First-principles data

[HSE06-D3(BJ)//r2SCAN+rVV10] amorphous HfO2 with 6.7 OH per nm², reaction [C3H3N2]H* + Hf(NMe2)4 → [C3H3N2]Hf(NMe2)3* + HNMe2 (Hf(NMe2)4 = tetrakis(dimethylamido)hafnium) at a full inhibitor layer of imidazole (bound by imidazole + OH* → C3H3N2* + H2O; 3.3 per nm²), less one molecule per cell,, 1.19 nm² cell (remark: not checked against measurements; one patch of a glass that a learned potential made; other bonds change too): reaction energy (from the separated reactants to the adsorbed products) = -2.16 eV, reaction energy (from the separated reactants to the separated products) = -1.76 eV
[r2SCAN+rVV10] (111)-oriented TiN terminated by a full monolayer of NH instead of the next plane of nitrogen, reaction Ru(dmbd)(CO)3 → Ru(dmbd)(CO)2* + CO (Ru(dmbd)(CO)3 = tricarbonyl(2,3-dimethylbutadiene)ruthenium), 0.93 nm² supercell (remark: not checked against measurements; a product has no bond to the surface, and might desorb): reaction energy (from the separated reactants to the adsorbed products) = 0.80 eV, reaction energy (from the separated reactants to the separated products) = 1.02 eV, desorption energy of the gaseous product = 0.21 eV
[ωB97M-V//r2SCAN+rVV10] dehydrated surface of amorphous SiO2 bearing strained, exposed Si centers and 1.4 free OH groups per square nanometer, reaction O-H* + Hf(NMe2)4 → O-Hf(NMe2)3* + HNMe2 (Hf(NMe2)4 = tetrakis(dimethylamido)hafnium) at a full inhibitor layer of aniline (bound by aniline → C6H6N* + H*; 1.4 per nm²), 1.45 nm² supercell (remark: not checked against measurements; one patch of a glass that a learned potential made; the slab has a lower form): reaction energy (from the separated reactants to the adsorbed products) = -1.87 eV, reaction energy (from the separated reactants to the separated products) = -1.67 eV